Compound  Symmetry  Case  experimental value  Method  Remark  E_f [eV/atom]
Nb4ZnSi  P4/mcc  -  -  PET-OMAD-S (machine-learned potential)  -  -0.31
NaCl-type SrS  -  -  formation enthalpy -472.4 kJ/mol (298 K)  DFT-PBEsol  -  -2.20
Co2Fe2Ge  R-3m  -  -  r2SCAN+rVV10  doubtful: it includes the strain energy of another functional's geometry  -0.16
Li8Ca2AsP3  Pm  -  -  PET-OMat-S (machine-learned potential)  -  -0.86
W3Ta2S8Se2  Cm  -  -  HSE06+D3(BJ)  doubtful: it includes the strain energy of another functional's geometry  -1.04
Cu2Au6Ag2Mn  C2/m  -  -  DFT-r2SCAN  -  -0.08
MgSrO2  P3121  -  -  WC  -  -2.78
monoclinic InVO4  C2/m  -  -  r2SCAN+rVV10  -  -2.29
ZrMgK2S4  P2/m  -  -  DFT (LDA)  doubtful: it includes the strain energy of another functional's geometry  -1.61
FeV3Sc4O12  P-1  -  -  DFT-r2SCAN  -  -3.09
K3Ba6Bi2SbO3  C2/m  -  -  DFT-r2SCAN  -  -1.70
Ni4Pd2FeMn  Pm  -  -  AM05  doubtful: it includes the strain energy of another functional's geometry  -0.06
W2ReS4Se2  Cm  sheet, 1 layer  -  SG4  doubtful: it includes the strain energy of another functional's geometry  -0.58
BaMgCu2  R-3m  -  -  DFT (LDA)  doubtful: it includes the strain energy of another functional's geometry  -0.01
RuPdPtO6  P312  -  -  rVV10  -  -0.66
Zr4AsSe2S3  C2/m  -  -  DFT-PBEsol  -  -1.47
W2TaHfSi2  Fmm2  -  -  AM05  doubtful: it includes the strain energy of another functional's geometry  -0.45
AlAu2Sr2  Fdd2  -  -  SevenNet-0 (machine-learned potential)  -  -0.68
Ni2AuIn  I-4m2  -  -  DFT-HSE06  doubtful: it includes the strain energy of another functional's geometry  -0.05
BiSF  P3m1  -  -  rev-vdW-DF2  -  -1.34
In2AlGa2As4Bi  C2221  -  -  DFT-PBEsol  -  -0.17
CoRh2Sb  I4/mmm  -  -  rVV10  doubtful: it includes the strain energy of another functional's geometry  -0.09
Fr2Na3LiP2  Pm  -  -  DFT-PBEsol  -  -0.29
Al6Pd4NbHf5  Amm2  -  -  DFT-HSE06  -  -0.57
La3NiAl5  P-62m  -  -  DFT-r2SCAN  -  -0.46
Al6Ir5  Immm  -  -  SOGGA  doubtful: it includes the strain energy of another functional's geometry  -0.85
Ni7Cu3  C2/m  -  -  DFT-r2SCAN  -  0.05
ZrNbFeCo3  R3m  -  -  mBEEF  doubtful: it includes the strain energy of another functional's geometry  -0.17
Cu4Ge2SeS5  P1  -  -  DFT (LDA)  doubtful: it includes the strain energy of another functional's geometry  -0.39
CuScSe2  P3m1  -  -  MACE-MPA-0 (machine-learned potential)  -  -1.11
Na2AgTl3S6  C2/m  -  -  DFT-HSE06  -  -0.43
GaAl3Fe8Cr4  P-43m  -  -  DFT-PBEsol  doubtful  -0.06